Computed values

DFT-HSE06 predicts that Fe4O5F3 (P-1) has a calculated band gap Eg of 1.15 eV.
DFT-r2SCAN gives the Sr-Ag-Sn compound Sr2AgSn (Fm-3m) a ratio of absorption cross-section to particle volume for a small sphere suspended in water at wavelengths of 400 to 700 nm of 19 μm²/μm³ and a ratio of absorption cross-section to particle volume for a small sphere suspended in water at wavelengths of 700 to 1350 nm of 7.8 μm²/μm³.
DFT-r2SCAN predicts that the Nb-Co compound NbCo7 (Fm-3m) has a Bader partial charge averaged over Nb sites of 1.10 e and a Bader partial charge averaged over Co sites of -0.16 e.
DFT-r2SCAN predicts that the Hf-Ni-Rh-Ga compound Hf3NiRh2Ga3 (P-62m) (remark: metallic, and in good metals electrons carry most of the heat) has a K/μ of 2.34, a compressional wave velocity of 4.78 km/s, a transverse speed of sound of 2.49 km/s, a Debye-averaged speed of sound of 2.79 km/s, a characteristic Debye temperature Θ of 329 K and an amorphous limit of the lattice thermal conductivity of 0.85 W/(m·K).
DFT-r2SCAN gives Eu2B5O9(OH)·H2O (P1) an electron effective mass at 24° from [10−1] of 0.54 mₑ, an electron effective mass at 23° from [01−1] of 0.57 mₑ and an effective mass of electrons at an angle of 17° to the crystallographic a axis of 0.67 mₑ.
DFT-r2SCAN predicts that NaCeBe2H8 (R-3) has an electron density-of-states effective mass of 25 mₑ, a CB effective density of states at 300 K of 3.1e+21 cm⁻³, a splitting between the lowest CB and the next like-spin CB of 0.06 eV, an energy separation to the opposite-spin conduction band minimum of 0.61 eV, a valence-band density-of-states effective mass of 24 mₑ and a hole effective density of states (Nv) at 300 K of 2.9e+21 cm⁻³.
DFT-r2SCAN predicts that TlNbWO6 (Imma) has a hole effective mass along [010] of 1.3 mₑ, a hole effective mass along [001] of 2.7 mₑ and a hole effective mass along [100] of 4.3 mₑ.
DFT-r2SCAN gives Ca5Sn2N6 (C2/m) a minimum tin–nitrogen bond distance d_min of 2.04 angstrom and a minimum calcium–nitrogen bond distance d_min of 2.28 angstrom.
DFT-r2SCAN gives scandium platinum aluminum germanide (ScPtAl4Ge2) (R-3m) (remark: metallic, and in good metals electrons carry most of the heat) a K/μ of 1.69, a compressional wave velocity of 5.61 km/s, a transverse speed of sound of 3.22 km/s, a Debye-averaged speed of sound of 3.58 km/s, a characteristic Debye temperature Θ of 403 K and an amorphous limit of the lattice thermal conductivity of 0.96 W/(m·K).
DFT-r2SCAN predicts that the La-Pd-Al compound LaPd2Al3 (Cmcm) has a mean atoms-in-molecules (AIM) basin volume for La of 24.1 Å3, a mean atoms-in-molecules (AIM) basin volume for Pd of 26.9 Å3 and a mean atoms-in-molecules (AIM) basin volume for Al of 12.0 Å3.
DFT-r2SCAN gives Hf2ON2 (P1) a dE_g/dP of -5.5 meV/GPa, a calculated slope of Eg versus the natural logarithm of volume of 1.24 eV, a calculated direct band gap deformation potential ∂Eg,dir/∂ln V of 0.71 eV and a B of 226 GPa.
r2SCAN+U predicts that BaCr2(P2O7)2 (P-1) has a net magnetization of 0.00 Bohr magnetons per atom.
r2SCAN + spin-orbit coupling gives C11H14Cl2N2Sn (P-1) a band gap Eg including spin-orbit coupling (r2SCAN) of 2.83 eV.
r2SCAN+U gives zinc nickel manganese fluoride (ZnNiMnF6) (P-31c) a 3d orbital population per Zn atom (occupied states) of 10, a Zn 3d-band center vs. VBM (occupied states) of -4.36 eV, a 3d orbital population per Ni atom (occupied states) of 8.2, a Ni 3d-band center vs. VBM (occupied states) of -2.76 eV, a 3d orbital population per Mn atom (occupied states) of 5.1 and a Mn 3d-band center vs. VBM (occupied states) of -1.57 eV.
DFT-r2SCAN gives the Ta-W-Mo compound Ta3W2Mo (Cmmm) a modulus of rigidity of 75.1 GPa, a Young's modulus of elasticity of 205 GPa, a Poisson's ratio ν of 0.36, a calculated density of 16.6 g cm⁻³, a B of 251 GPa and a universal anisotropic index of 0.22.
DFT-r2SCAN gives the Mo-Cr compound MoCr3 (Fm-3m) a d ln M/d ln V of 2.15 and a B of 150 GPa.